DFT results

formula, space group, system, functional, remark, result
monoclinic Ta3TiC2, C2/m, -, rev-vdW-DF2, -, density of states within about 0.4 eV of the Fermi level 0.560 states/eV per atom
La5Nb2O12, C2/m, "+2.25% uniaxial strain along [100], other dimensions held", optPBE-vdW, -, density of states within about 0.4 eV of the Fermi level 0.113 states/eV per atom
hexagonal Co5FeGe3, P63/mcm, -, PBEsol, -, density of states within about 0.4 eV of the Fermi level 1.043 states/eV per atom; spin polarisation near the Fermi level -27.29 %; largest spin moment on one atom 2.393 μB
tetragonal Pt2UGe2, I4/mmm, -, r2SCAN-L, -, density of states within about 0.4 eV of the Fermi level 0.957 states/eV per atom; largest spin moment on one atom 2.510 μB
tetragonal AuAgIr4Y6, I4/mmm, in the Y6Cu4AgAu lattice, HSE06, -, density of states within about 0.4 eV of the Fermi level 0.517 states/eV per atom
orthorhombic Ni3GeS4, Amm2, -, PBEsol, -, density of states within about 0.4 eV of the Fermi level 0.742 states/eV per atom; energy relative to the I-42m order 26.21 meV/atom
SnCdZn5O7, R3m, -, r²SCAN, -, density of states within about 0.4 eV of the Fermi level 0.067 states/eV per atom
MoCoPt6, P4/mmm, -, PBEsol, not the ground state, density of states within about 0.4 eV of the Fermi level 1.224 states/eV per atom; largest spin moment on one atom 1.964 μB
monoclinic Ta5ZrB6, C2/m, (001)-plane biaxial strain: -2%, SG4, -, "density of states within about 0.4 eV of the Fermi level 0.203 states/eV per atom; energy relative to the unstrained cell 15.67 meV/atom; mean in-plane stress, positive in tension -10.62 GPa"
orthorhombic Ni6PdIr2Fe3, Pmm2, in the Fe3Co2PdNi6 lattice, TM, -, density of states within about 0.4 eV of the Fermi level 0.902 states/eV per atom; spin polarisation near the Fermi level -27.76 %; largest spin moment on one atom 2.912 μB
TaCo8, I4/mmm, spins ferromagnetic, optPBE-vdW, -, density of states within about 0.4 eV of the Fermi level 1.229 states/eV per atom; spin polarisation near the Fermi level -50.20 %; largest spin moment on one atom 1.299 μB
tetragonal Au4LuYO8, I-4, -, r²SCAN, -, density of states within about 0.4 eV of the Fermi level 0.535 states/eV per atom
Ti5Ru6, Immm, +1% biaxial strain in the (100) plane, PBEsol, -, "density of states within about 0.4 eV of the Fermi level 0.706 states/eV per atom; energy relative to the unstrained cell 2.551 meV/atom; mean in-plane stress, positive in tension 3.087 GPa"
tetragonal ordered ScHf0.5Zr0.5Rh6, I4/mmm, -, v2-sregTM, -, density of states within about 0.4 eV of the Fermi level 0.906 states/eV per atom
trigonal ordered Sn0.5625Si0.4375, P3m1, pressure: 4 GPa, HSE06, -, density of states within about 0.4 eV of the Fermi level 0.105 states/eV per atom
Ru2Cu3PtAl6, P4/mmm, -, MN15-L, -, density of states within about 0.4 eV of the Fermi level 0.257 states/eV per atom
InSb2Se4, C2/m, C2/m order with 40% unlike pairs, optB88-vdW, -, density of states within about 0.4 eV of the Fermi level 0.365 states/eV per atom
rhombohedral Ga7N3As4, R3m, -, TASK, -, density of states within about 0.4 eV of the Fermi level 0.045 states/eV per atom
Ni5Al3, P3m1, no spin, HSE06, -, density of states within about 0.4 eV of the Fermi level 0.563 states/eV per atom
orthorhombic Co5MoTi6, Immm, -, r²SCAN, -, density of states within about 0.4 eV of the Fermi level 0.565 states/eV per atom; spin polarisation near the Fermi level 53.76 %; largest spin moment on one atom 1.323 μB
Ga3Al5N7P, P3m1, +2.25% shear strain between [1-100] and [0001], TM, -, density of states within about 0.4 eV of the Fermi level 0.062 states/eV per atom
rhombohedral GaRhRuMn, R3m, pressure: 6 GPa, PBEsol, -, density of states within about 0.4 eV of the Fermi level 0.614 states/eV per atom; largest spin moment on one atom 3.069 μB
CoNi4Ru2Si4, P3m1, on the lattice of CoNi4Ru2Ge4, PBEsol, -, density of states within about 0.4 eV of the Fermi level 0.811 states/eV per atom
HfPt6Ge6, P6/mmm, -, MS0, -, density of states within about 0.4 eV of the Fermi level 0.562 states/eV per atom
rhombohedral ordered ZrSi2.5Ge1.5C2, R3m, pressure: 1 GPa, r²SCAN, -, density of states within about 0.4 eV of the Fermi level 0.271 states/eV per atom
monoclinic Ni3Pt4CoSi4, Pm, -, PBEsol, -, density of states within about 0.4 eV of the Fermi level 0.300 states/eV per atom
orthorhombic Ni14MoV, Imm2, -, HSE06, -, density of states within about 0.4 eV of the Fermi level 0.655 states/eV per atom
orthorhombic AuCrSc2C, Cmmm, ↑↑↓, r²SCAN, -, density of states within about 0.4 eV of the Fermi level 0.453 states/eV per atom; spin polarisation near the Fermi level 2.63 %; largest spin moment on one atom 2.259 μB
monoclinic ordered Hf0.25Ti0.75Se2, C2/m, -, TPSS, "doubtful: the average over energy may be far from the value at the Fermi level itself, and can even change the other way", density of states within about 0.4 eV of the Fermi level 0.262 states/eV per atom
monoclinic Ta3Hf2W3C8, P2/m, -, HSE12s, -, density of states within about 0.4 eV of the Fermi level 0.248 states/eV per atom
orthorhombic Mo2C, -, "+1.5% (100) biaxial strain, out-of-plane dimension fixed", OFR2, -, density of states within about 0.4 eV of the Fermi level 0.585 states/eV per atom
Mn2Ni3AlS8, R-3m, -, r²SCAN, -, density of states within about 0.4 eV of the Fermi level 0.439 states/eV per atom; spin polarisation near the Fermi level -49.97 %; largest spin moment on one atom 4.013 μB